First-principles data

Po₂As₂Se in R3̄m
functional: LAK
remark: doubtful: the gap is so narrow that the bands may be crossed or inverted
computed smallest direct gap: 0.053 eV

Y₂InGa₂N₅ in I4mm
functional: DFT (PBEsol)
computed smallest direct gap: 0.421 eV